First-principles data

According to r2SCAN ΔSCF on r2SCAN+rVV10 geometries, a surface Ti atom (bonded to 4 Si, and to O of the adsorbate; 0.2 Å above the adsorbate-free surface's top heavy atom) beside reacted O3 (split into 3 × O (on Si and Ti)) on bare, unpassivated (001) surface of the C54 polymorph of TiSi2 (coverage = 0.64/nm2) (remark: its lab check passed, but had no case like this; the thin slab distorts; the surface is metastable, as it has a lower form; other products may be lower) has a core-level Ti 2p3/2 binding-energy shift (relative to the substrate's own line) of 1.13 eV, an initial-state part of the Ti 2p3/2 shift (relative to the substrate's own line) of 1.31 eV and a final-state (screening) part of the Ti 2p3/2 shift (relative to the substrate's own line) of -0.18 eV.
At the RPBE ΔSCF on r2SCAN+rVV10 geometries level, a surface Ti atom (bonded to 5 N, and to Cl of the adsorbate; 0.1 Å below the adsorbate-free surface's top heavy atom) beside intact adsorbed SiMe3Cl on bare TiN(100) (coverage 0.86 per nm²) (remark: its lab check passed, but had no case like this; at best metastable, as a reacted form is lower) shows a core-level Ti 2p3/2 binding-energy shift (relative to the substrate's own line) of 0.07 eV.